| compound | space group | functional | remark | energy of mixing from TaPt3 and NbPt3 in the Pmmn structure [meV/atom] |
|---|---|---|---|---|
| ordered Ta0.75Nb0.25Pt3 | Fmm2 | r²SCAN+D3(BJ) | doubtful: it includes the strain energy of another functional's geometry | -0.089 |